First-principles data

r2SCAN predicts that a (100)-oriented RhSbO$_{4}$ surface (space group I4$_{1}$md, #109) (terminated by O over RhSbO$_{2}$) has a shift of the outer O atoms toward the vacuum, relative to the slab midplane of 0.00 Å.
r2SCAN+U predicts that a (10$\bar{1}$)-oriented Sr$_{2}$Mn$_{3}$(HPO$_{4}$)$_{2}$(PO$_{4}$)$_{2}$ surface (space group P2$_{1}$/c, #14) (terminated by O over O and Sr) has a shift of the outer O atoms toward the vacuum, relative to the slab midplane of -0.70 Å.
r2SCAN gives the (001) surface of BiSc6S4 (space group Cmcm) (ending in half a plane of Sc over S, Sc, S and Sc) a shift of the outer Sc atoms toward the vacuum, relative to the slab midplane of -0.34 Å.
r2SCAN predicts that the (100) surface of CeReB4 (space group Pbam) (ending in B (out of CeReB) over B, CeRe (out of CeReB), B, B, B, B, CeReB, B, B, CeReB and B) has a shift of the outer B atoms toward the vacuum, relative to the slab midplane of -0.37 Å.
r2SCAN predicts that a (021)-oriented Y$_{5}$Ga$_{3}$ surface (space group C2/m, #12) (terminated by Y over Y and Ga) has a shift of the outer Y atoms toward the vacuum, relative to the slab midplane of -0.29 Å.
r2SCAN gives a (11$\bar{1}$)-oriented SrBeF$_{4}$ surface (space group P2$_{1}$/c, #14) (terminated by F (out of 3 F) over 2 F (out of 3 F) and Sr) a shift of the outer F atoms toward the vacuum, relative to the slab midplane of -0.06 Å.
r2SCAN+rVV10 gives the (11-20) surface of CdGaSbS (space group R3m) (ending in CdGaSbS over CdGaSbS) a shift of the outer Cd atoms toward the vacuum, relative to the slab midplane of -0.58 Å, a shift of the outer Ga atoms toward the vacuum, relative to the slab midplane of -0.46 Å, a shift of the outer Sb atoms toward the vacuum, relative to the slab midplane of 0.42 Å and a shift of the outer S atoms toward the vacuum, relative to the slab midplane of -0.08 Å.
r2SCAN+rVV10 gives a (105)-oriented Y$_{2}$CoC surface (space group Immm, #71) (terminated by Y over CoC) a shift of the outer Y atoms toward the vacuum, relative to the slab midplane of -0.06 Å.
r2SCAN+rVV10 predicts that a (10$\bar{1}$2)-oriented Ca$_{2}$SnSe$_{3}$ surface (space group P$\bar{3}$m1, #164) (terminated by Ca$_{2}$SnSe$_{3}$ over Ca$_{2}$SnSe$_{3}$) has a shift of the outer Se atoms toward the vacuum, relative to the slab midplane of 0.00 Å, a shift of the outer Ca atoms toward the vacuum, relative to the slab midplane of -0.09 Å and a shift of the outer Sn atoms toward the vacuum, relative to the slab midplane of -0.07 Å.
r2SCAN+rVV10 predicts that a (101)-oriented Sb$_{2}$F$_{7}$ surface (space group P2$_{1}$/m, #11) (terminated by F over 3 F) has a shift of the outer F atoms toward the vacuum, relative to the slab midplane of 0.15 Å.
r2SCAN predicts that the (010) surface of Ba8CuIn2 (space group C2/m) (ending in Ba8CuIn2 over Ba8CuIn2) has a shift of the outer Cu atoms toward the vacuum, relative to the slab midplane of -0.82 Å and a shift of the outer In atoms toward the vacuum, relative to the slab midplane of -0.22 Å.
r2SCAN+rVV10 gives a (111)-oriented UO$_{2}$(OH)$_{2}$ surface (space group Cmce, #64) (terminated by H over O) a shift of the outer H atoms toward the vacuum, relative to the slab midplane of 0.27 Å.
r2SCAN+U+rVV10 predicts that the (010) surface plane of Bi$_{2}$CoO$_{3}$(SO$_{4}$) (space group Pbcm, #57) (terminated by BiO over 2 O) has a shift of the outer Bi atoms toward the vacuum, relative to the slab midplane of -0.40 Å and a shift of the outer O atoms toward the vacuum, relative to the slab midplane of -0.04 Å.
r2SCAN predicts that the (110) surface of L12 TiIr3 (space group Pm-3m) (ending in half a plane of Ir over TiIr) has a shift of the outer Ir atoms toward the vacuum, relative to the slab midplane of -0.16 Å.
r2SCAN gives a (010)-oriented BaCuTe$_{2}$O$_{7}$ surface (space group Ama2, #40) (terminated by half a layer of O over O) a shift of the outer O atoms toward the vacuum, relative to the slab midplane of 0.28 Å.
r2SCAN predicts that a (10$\bar{1}$0)-oriented Ba$_{3}$Sc$_{2}$TaO$_{9}$ surface (space group P$\bar{3}$m1, #164) (terminated by half a layer of O over BaScO, 2 O and BaTaO) has a shift of the outer O atoms toward the vacuum, relative to the slab midplane of 0.38 Å.
r2SCAN+rVV10 predicts that the (001) surface of Zn3Sb2 (space group C2/m) (ending in Zn over Sb) has a shift of the outer Zn atoms toward the vacuum, relative to the slab midplane of -1.52 Å.
r2SCAN predicts that a (101)-oriented TbRuB$_{2}$ surface (space group Pnma, #62) (terminated by Tb$_{2}$Ru over 2 B) has a shift of the outer Tb atoms toward the vacuum, relative to the slab midplane of 0.03 Å and a shift of the outer Ru atoms toward the vacuum, relative to the slab midplane of -0.29 Å.
r2SCAN gives a (010)-oriented ordered Hf$_{0.5}$Ti$_{0.5}$O$_{2}$ surface (space group P$\bar{1}$, #2) (terminated by O over O and Ti) a shift of the outer O atoms toward the vacuum, relative to the slab midplane of -0.07 Å.
r2SCAN+rVV10 predicts that the (100) surface of K3Os(SO2)(CN)4·H2O (space group P-1) (ending in half a plane of K over H) has a shift of the outer K atoms toward the vacuum, relative to the slab midplane of -0.12 Å.
r2SCAN predicts that a (001)-oriented alpha'-Sr$_{2}$SiO$_{4}$ surface (terminated by Sr over 2 O) has a shift of the outer Sr atoms toward the vacuum, relative to the slab midplane of -0.18 Å.
r2SCAN predicts that a (111)-oriented CsCl-type ScIr surface (terminated by half a layer of Ir over Sc) has a shift of the outer Ir atoms toward the vacuum, relative to the slab midplane of -0.42 Å.
r2SCAN predicts that the Cu2ScLaSi2 (10-10) surface (space group No. 164) (outermost layer CuSi, subsurface LaSc) has a shift of the outer Cu atoms toward the vacuum, relative to the slab midplane of -0.21 Å and a shift of the outer Si atoms toward the vacuum, relative to the slab midplane of -0.10 Å.
r2SCAN gives a (010)-oriented NbWB$_{3}$ surface (space group Cmcm, #63) (terminated by W over B) a shift of the outer W atoms toward the vacuum, relative to the slab midplane of -0.10 Å.